| formula | symmetry | theory | remark | direction-averaged slow transverse sound speed [km/s] | direction-averaged fast transverse sound speed [km/s] |
|---|---|---|---|---|---|
| wurtzite ZnO | P63mc | PBEsol (partly with r2SCAN force constants) | the longest shear waves are probably too slow | 2.36 | 2.68 |